Calculated properties

Calculations on CoAg (P-3m1, no. 164) with DFT (PBEsol) yield a compression modulus of 156 GPa.
With DFT (PBEsol), we obtain for Al8P5BiAs2 (Pm, no. 6) a compression modulus of 75 GPa.
With DFT (PBEsol), we obtain for Au3Al3Se5S (Cm, no. 8) a compression modulus of 70 GPa.
Calculations on In2Ga4Te3SSe2 (Cm, no. 8) with PET-OMat-S+D3(BJ) (machine-learned potential) yield a compression modulus of 23 GPa.